Computed values

DD-r2SCAN gives interstitial H next to interstitial H in Si2N2O [Cmc21] (in its lowest form at each charge) (remark: not checked against measurements) an algebraically smallest eigenvalue of Pij, the elastic dipole tensor, in the 0 charge state (positive if the crystal expands) of 3.8 eV, a P2 (q = 0), elastic dipole tensor eigenvalue with P1 ≤ P2 ≤ P3 (positive for expansion) of 4.2 eV and an elastic dipole tensor, max. principal value (q = 0, > 0 for expansion) of 6.8 eV.